DFT results

When Sc₂GeSiO₇ (space group Cm, #8) is calculated with PBEsol, the calculated Eg^dir is 4.646 eV.

We ran GLLB-SC on Na₂PdC₂ (space group P3̄m1, #164) (biaxially strained by +2.4% in the (0001) plane, cell otherwise fixed) (remark: doubtful) and found that its directional harmonic mean hole mass ⟨1/mh*⟩⁻¹ is 0.808 m0.

We ran r²SCAN on HfZr₂TiO₈ (space group Cm, #8) and found that its calculated Eg^dir is 3.495 eV.

We ran PET-OMAD-S (machine-learned potential) on HfVSi₄ (space group Amm2, #38) and found that its formation energy per atom is -0.52 eV atom⁻¹.

When KNaGa₂Te₄ (space group I422, #97) ([110] axis strained uniaxially by -1%) is calculated with PBEsol, the average transverse strain is 0.196 %.

When LiCdBi (space group F-43m) (on the lattice of LiMgBi) is calculated with PBEsol, the G_VRH is 18.40 GPa, the Young's modulus E in the Hill approximation is 47.97 GPa, the elastic stiffness constant C11 is 58.02 GPa, the elastic stiffness constant C12 is 32.07 GPa, the elastic stiffness constant C44 is 23.25 GPa and the Poisson's ratio νH in the Hill approximation is 0.304.

When Ge₂SbGaTe₅ (space group P3m1, #156) is calculated with r²SCAN+rVV10 (remark: doubtful: it includes the strain energy of another functional's geometry), the formation energy per atom is -0.10 eV atom⁻¹.

We ran PBE+D3(BJ) on InNbS₂Se₂ (space group Pm, #6) and found that its average volume per atom is 22.9 Å3/atom.

We ran r²SCAN on rock-salt titanium(III) nitride and found that its DOS near EF (about ±0.2 eV) is 0.407 states/eV per atom and its avg. Fermi velocity vF is 7.295 10⁵ m/s.

We ran PBEsol on Mg₁₄SnSb (space group Amm2, #38) ((001) biaxial strain, ε = -1.6%) and found that its lattice parameter a is 9.920 Å, its cell parameter along the b axis is 6.689 Å, its c is 10.73 Å, its calculated density is 2.708 g/cm^3, its average distance from each atom to its closest neighbor is 3.083 Å and its shortest bond length from Sn to its first coordination sphere is 3.089 Å.

When elpasolite-type Cs₂AgInF₆ ([001] axis strained uniaxially by +3%) is calculated with HSE06@PBE, the calculated Eg^dir is 3.941 eV.

When La₃Ti₂N₃O₄ (space group I4̄m2, #119) (under uniaxial strain of -1.5% in the [001] direction, other dimensions fixed) is calculated with PBEsol, the average distance from each atom to its closest neighbor is 2.115 Å, the shortest bond length from N to its first coordination sphere is 1.902 Å and the maximum distance from N to its first-shell neighbors is 1.955 Å.

We ran RPBE on PbSnO2S (space group P4/mmm) (remark: doubtful) and found that its DOS near EF (about ±0.2 eV) is 0.123 states/eV per atom.

When a sheet of WMoTe4 (+6% uniaxial strain along a shortest lattice vector, other dimensions held) is calculated with PBE, the calculated Eg^dir is 0.813 eV.

When BaHfS₃ (barium hafnium sulfide) (space group P3m1, #156) is calculated with PBEsol, the formation energy per atom is -1.61 eV atom⁻¹.

When GeSiO₄ (space group C2, #5) ((001) biaxial strain, ε = +0.8%) is calculated with LDA, the average volume per atom is 15.2 Å3/atom.